Within DFT-r2SCAN, Al$_2$O$_3$ (No. 167) (corundum-type structure, in compression along [10-10], other stresses relaxed) (remark: past the first instability in r2SCAN) is found to have a σ$_{true}$ (compression positive) at compressive strain ε = 20% of 137.8 GPa, a σ$_{true}$ (compression positive) at compressive strain ε = 22% of 159.9 GPa, a σ$_{true}$ (compression positive) at compressive strain ε = 24% of 184.4 GPa, a σ$_{true}$ (compression positive) at compressive strain ε = 25% of 196.8 GPa and a σ$_{true}$ (compression positive) at compressive strain ε = 25.5% of 198.9 GPa.
Within B3LYP-D4/C-PCM, the third transition state in the aqueous cleavage of the Si-O bond of Si(OH)2-O in the ring Si(OH)2O(SiH2O)4 (a cluster model of SiO2) by water (helped by H3PO4) (3 further explicit waters, etchant at 1 mol/L, associative path; at this point: Si-O breaks and H transfer) is found to have a d(Si–O) for the bond to the leaving group of 1.969 Å and an imaginary-mode frequency ν$_i$ (magnitude) of 498 cm^-1.
Within DFT-r2SCAN, an In atom (bonded to 6 O; 2.45 Å from the defect) at interstitial H (charge -1; as a hydroxyl; nearest metals In at 2.5 Å, In at 2.5 Å, In at 2.7 Å, Zn at 2.8 Å and Zn at 2.8 Å) in non-crystalline InGaZnO$_4$ formed by cooling at 3 kelvin per picosecond (remark: not checked against measurements; a learned potential made the glass; it may ionize in a larger cell; metals trap two of the electrons, and in HSE06 such forms are almost never as stable as charge +1; includes a lasting rearrangement of the glass; without the cell's charged background, about 0.2 eV higher per unit of positive charge; with the core hole its sign may differ) is found to have an In 1s XPS binding energy shift (initial-state approximation) referenced to the mean of all In sites in the defect-free film of -0.11 eV and an initial-state contribution to the In 1s binding energy shift, referenced to the same atom with no defect present of -0.27 eV.
free-standing 2H-MoSe$_2$ monolayer with an Ti interstitial inside the layer was studied in r2SCAN+rVV10 (remark: the same atoms are lower as another defect; such values missed their lab check), where its ε(+1/0) − E$_v$ equals 0.06 eV, its E$_c$ − ε(+1/0) equals 1.51 eV, its (+1/0) charge transition level relative to the vacuum level equals -5.52 eV, its ε(0/-1) − E$_v$ equals 1.56 eV, its E$_c$ − ε(0/-1) equals 0.01 eV and its (0/-1) charge transition level relative to the vacuum level equals -4.02 eV.
Within PBEsol on HSE06 geometries, the model's 57 O atoms bonded to three Al in the amorphous Al2O3 in a stack of amorphous Al$_2$O$_3$ on an amorphous SiO$_2$ substrate (remark: atoms' shifts narrowly missed their lab check; one small model of the interface) is found to have a site-averaged O 1s XPS binding energy shift from the mean peak position inside the amorphous Al$_2$O$_3$ (initial-state approximation) of 0.06 eV, a min ΔE$_B$(O 1s, initial state) relative to the amorphous Al$_2$O$_3$ interior mean of -0.92 eV and an upper end of the range of initial-state O 1s binding-energy shifts from the average line inside the a-Al$_2$O$_3$ of 1.06 eV.
Within r2SCAN+rVV10, the reaction Mo(CO)6 → Mo(CO)5* + CO* at a full inhibitor layer of acetylacetone (enol) (bound by Hacac → C5H7O2* + ½ H2; 3.3 per nm²) on clean Mo(110) (1.54 nm² cell) (remark: not checked against measurements) is found to have an E(adsorbed products) − E(separated reactants) of 0.59 eV.
The reaction O-H* + O-TiCl3* → (O)2TiCl2* + HCl (later ligand exchange; following O-H* + TiCl4 → O-TiCl3* + HCl; the grafted Ti is bonded to one O and one OH of the surface) on hydroxylated anatase TiO2(001), with 4.7 terminal OH per nm² (1.28 nm² cell) was studied in ωB97M-V//r2SCAN+rVV10 (remark: r2SCAN+rVV10 missed its lab check on barriers), where its E$_a$ equals 0.69 eV, its E$_a$,rev (from adsorbed products) equals 0.55 eV and its energetic span δE, max(E$_j$ − E$_i$) with state j after state i, desorption included equals 0.69 eV.
Within r2SCAN+rVV10, SiCl4 adsorbed on Si(100)-(2×1), with one NH2 and one H on each dimer, and every NH2 on the same side of the row (coverage 0.85 per nm², intact) is found to have a surface preparation energy (distortion to the adsorption geometry) of 0.41 eV, an adsorbate preparation energy of 1.36 eV, an adsorbate-slab interaction energy, excluding deformation energies of -2.18 eV, a non-local dispersion part of the adsorption energy of -0.41 eV, a zero-point energy change upon adsorption (ΔZPE) of 0.02 eV and a largest harmonic wavenumber of the adsorbed species of 549 cm^-1.
the formation of WOCl$_3$ and CH$_3$Cl from WOCl$_4$ and CH$_3$ via gas-phase abstraction was studied in CCSD(T)//ωB97X-D3(BJ) (remark: the same calculation in ωB97M-V missed its lab check on activation energies; strong spin-orbit coupling is left out; its basis overbinds saddles with such heavy atoms, so the barrier is probably too low), where its enthalpy barrier at 298 K with respect to the free reactants on the doublet potential energy surface equals 16.2 kJ/mol.
Al substituting for one Rh atom 2.2 Å beneath the stepped Rh(211) surface was studied in rev-vdW-DF2 (remark: this method missed its lab check on pure metals), where its Al_Rh defect formation energy with chemical potentials from solid Al and solid Rh equals -2.12 eV and its solute segregation energy (zero at the corresponding site 4.5 Å deep, negative where this site is more stable) equals -0.47 eV.
Within DFT-r2SCAN, the peroxide state of self-trapped holes (charge +2) in amorphous In-Ga oxide with cation ratio In:Ga = 1:5 (on atoms within a few Å of an O site at the top of the valence band, originally bonded to Ga at 1.82 Å, Ga at 2.07 Å, In at 2.08 Å, Fermi level at the conduction band minimum, against the perfect film) (remark: a learned potential made the glass; not checked against measurements, and a related check on crystals missed; one site in one model; the holes would rather be in the valence band) is found to have an energy of formation for charge state +2 of 4.23 eV.
the cleavage of the Hf–O bond by H$_2$O$_2$ (O–O bond retained) in water for the Hf(OH)$_2$F-OHf(OH)$_3$ cluster model of HfO$_2$ (3 further explicit waters, etchant at 1 mol/L, a path on which the metal first binds the new group) was studied in PBE0-D3(BJ)/SMD//B3LYP-D4 (remark: this method missed its lab check; no saddle was found, so a constrained structure stands in for it; includes the metal's uptake of water; the metal may hold too few waters; forms with a further bridge, which can be much lower, were left out), where its Gibbs free energy of the first transition state (Hf-O bond formation) relative to the separated reactants at 25 °C equals -37.3 kJ/mol.
Within BEEF-vdW on rev-vdW-DF2 geometries, an ordered monolayer of the thiol C2H6S (R-SH → RS* + ½ H2, R = ethyl) on clean Ru(0001) (3.97 molecules per nm², 1 per cell) (remark: this kind of calculation missed its lab check; such changes were mostly too negative) is found to have a work-function modification Δϕ due to the coating of -2.02 eV.
Within harmonic transition-state theory on RPBE//rev-vdW-DF2, CCCC(CF)O(ads) → CCCC(C)O(ads) + F(ads) on Al-terminated θ-phase CuAl$_2$(001) (remark: the surface itself rearranges) is found to have a 200 °C forward rate constant, log10(k/s⁻¹) of 13.0, a 300 °C forward rate constant, log10(k/s⁻¹) of 13.1, a 400 °C forward rate constant, log10(k/s⁻¹) of 13.1 and a log10 of the reverse rate coefficient in s⁻¹ per surface site at 300 °C, for unit coverages of the reacting species of -6.7.
Within LC-ωPBE-D3(BJ)/SMD//B3LYP-D4, HF$_2$⁻-induced splitting of SiH(OH)$_2$-GeH$_3$ (SiGe model cluster) at its Si–Ge bond under aqueous conditions (3 further explicit waters, etchant at 1 mol/L, associative path) (remark: this method missed its lab check) is found to have a complexation free energy at 25 °C (reactant complex minus separated reactants) of 15.8 kJ/mol, a Gibbs free energy of the first transition state (Si-F bond formation) relative to the separated reactants at 25 °C of 52.0 kJ/mol, a ΔG for forming the first intermediate, an adduct, from the separate reactants at 25 °C of 29.2 kJ/mol, a ΔG‡(TS2) with respect to the separated reactants for Si–Ge bond scission at 25 °C of 57.8 kJ/mol, a Gibbs free energy of the second intermediate (bond cleaved, new group on the central atom) relative to the separated reactants at 25 °C of 35.1 kJ/mol and a ΔG(separated reactants → TS3) at 25 °C with 3 H transfers in TS3 of 36.0 kJ/mol.
One Ne atom in amorphous Nb2O5 (at one cell's bottleneck, in a ring of 5 Nb and 5 O atoms, centred 2.13 Å from the nearest atom of the undisturbed glass, closest contact Ne to O 2.33 Å) was studied in PBE0-D3(BJ) on r2SCAN+rVV10 geometries (remark: not checked against measurements; a learned potential made the glass), where its permeation barrier (highest point on the lowest-barrier path through the glass, relative to the free gas) equals 0.83 eV and its energy barrier for diffusion along the easiest path through the glass (highest point minus lowest-energy site) equals 0.85 eV.
the vapor-phase ligand metathesis of GeCl$_4$ with AlH(CH$_3$)$_2$ giving GeHCl$_3$ and Al(CH$_3$)$_2$Cl was studied in ωB97X-D3(BJ), where its ΔS$_r$(T = 298 K, P = 1 bar) equals 13.5 J/(mol K) and its ZPE contribution to the enthalpy of reaction equals 5.6 kJ/mol.
Ag6 adsorbed on single-layer 1T-HfS$_2$ (unreacted with the surface) was studied in DFT-PBEsol (remark: the same calculation in r2SCAN+rVV10 missed its lab check), where its energy of the heaped or upright form less the flat-lying form equals -0.60 eV.
Within RPBE//rev-vdW-DF2, Al(CH$_3$)F$_2$* on Al/Ni-terminated NiAl(110) (remark: the same calculation in rev-vdW-DF2 missed its lab check) is found to have an adsorption energy ΔE$_{ads}$ (exothermic negative) of -0.99 eV and a ΔE$_{form}$ (ref. Al(s), CH$_4$(g), HF(g), H$_2$(g)) of -2.87 eV.
Within DFT-HSE06, La-site Cu ($\mathrm{Cu_{La}}$) in hexagonal La$_2$O$_3$ (No. 164) (in its lowest form at each charge) (remark: not checked against measurements) is found to have an ε(-1/-2) − E$_v$ of 2.52 eV, a ∂(ε(-1/-2) − E$_{VBM}$)/∂P of 66 meV/GPa and a pressure coefficient of E$_C$ − ε(-1/-2) of -60 meV/GPa.
Within ωB97M-V without VV10//ωB97X-D3(BJ), gaseous RuCl(CO) (name: carbonylchlororuthenium) (remark: a ground state's spin is unsure) is found to have an electric dipole moment of 3.46 D.
polar orthorhombic (Pca21) Hf$_{0.5}$Zr$_{0.5}$O$_2$ with La on 12.5% of the cation sites and compensating vacancies on 3.12% of the O sites (stress-free, one quasi-random Hf14Zr14La4O62 cell, single domain, axis 1 the long one and 3 along the polarization as counted from fluorite) was studied in DFT-r2SCAN (remark: not checked against measurements), where its elastic constant C$_{44}$ equals 68 GPa, its elastic constant C$_{55}$ equals 57 GPa and its elastic constant C$_{66}$ equals 77 GPa.
Within DFT-HSE06, the H–O complex ($\mathrm{H_{i}}$–$\mathrm{O_{i}}$) in ordered Hf$_{0.5}$Zr$_{0.5}$O$_2$ (No. 7) (polar orthorhombic phase, Hf and Zr in alternate (001) planes, charge 0, spin 1/2, about C1 symmetry, nucleus: Zr with 7 O at 2.10 to 2.24 Å, 3.6 Å from the atom with the most spin) (remark: this charge is never the stable one; the isotropic part is numerically unsure by about 3 MHz; the isotropic part lacks core polarization) is found to have a smallest-magnitude principal value of the ⁹¹Zr hyperfine tensor of 5.20 MHz, a ⁹¹Zr principal hyperfine coupling constant of intermediate magnitude of 7.77 MHz and a ⁹¹Zr hyperfine interaction tensor eigenvalue of greatest magnitude of 8.13 MHz.
Within B2GP-PLYP-D3(BJ)//ωB97X-D3(BJ), the gas-phase dissociative ionization e⁻ + GeMe3Br → GeMe2Br⁺ + CH3 + 2 e⁻ (remark: not checked against measurements) is found to have a thermochemical onset at 0 K of 10.17 eV.
free-standing 2H-WSe$_2$ monolayer with an Co interstitial inside the layer was studied in DFT-HSE06, where its charge state with the lowest formation energy at midgap E$_F$ equals 0.00 e, its highest stable charge state equals 0.00 e and its lowest thermodynamically stable charge state equals -1 e.
Within PBE0-D3(BJ) on r2SCAN+rVV10 geometries, the reaction Si-N + H2O → Si-OH + H-N of one molecule with one Si-N bond in amorphous Si$_{28}$B$_{24}$N$_{54}$C$_8$H$_{10}$ cell representing SiBCN with 8 at.% H (lowest found in a search over such bonds) (remark: barely checked against measurements; the glass is a bond-switching model; this glass's gap and easiest reactions may be those of defects; probably about 0.2 eV too low, to judge by coupled cluster on molecules; the molecule may have easier ways to react) is found to have an E$_{TS}$ (vs. free gas + empty glass) of -0.59 eV.
Within optB88-vdW//r2SCAN+rVV10, methoxo(methyl)bis(methylcyclopentadienyl)hafnium adsorbed on bare Cu(111) (1.48 nm² cell) (remark: not checked against measurements) is found to have a non-dissociative adsorption energy (negative if bound) of -1.08 eV.
Within RPBE on r2SCAN geometries, one impact of a neutral 25 eV Ar atom on m-HfO$_2$(-111) fluorinated to 18.3 F atoms/nm² (incident along the normal, aimed at a point 0.1 Å from the middle of the widest gap between the top atoms, on a line that passes 1.73 Å from F 1.0 Å above the top and 1.85 Å from F 0.3 Å above the top, slab at 0 K, at the moment of the greatest force on the projectile) (remark: not checked against measurements; one trajectory, not a mean) is found to have a potential energy V (zero for the slab at rest with the projectile far away) of 18.93 eV.
one chromium atom on an unsupported 1H-phase MoSe$_2$ monolayer with one selenium vacancy on the upper side was studied in RPBE on r2SCAN+rVV10 geometries (remark: not checked against measurements; assumes that the spin changes freely), where its penetration barrier from above, relative to the landing site equals 2.73 eV and its E$_a$ for penetration of the sheet from below, from the landing site equals 1.29 eV.
Within B2GP-PLYP-D3(BJ)//ωB97X-D3(BJ), the gas-phase dissociative ionization e⁻ + AlH3(CO) → AlH3 + CO⁺ + 2 e⁻ (remark: not checked against measurements) is found to have a thermochemical onset at 0 K of 14.44 eV.
Within HSE06 on r2SCAN geometries, W migration by the interstitial mechanism in Ti2CN (I41/amd) (an ordered alloy) (remark: not checked against measurements; a hybrid on so coarse a k-mesh is unreliable in a metal) is found to have an E$_m$ along [100] of 1.05 eV.
Within ωB97M-V//ωB97X-D3(BJ), the gas-phase dissociative ionization e⁻ + HMe-amd → Me-amd⁺ (rearranged) + H + 2 e⁻ (parent molecule: N,N'-dimethylacetamidine) is found to have a thermochemical onset at 0 K of 12.21 eV.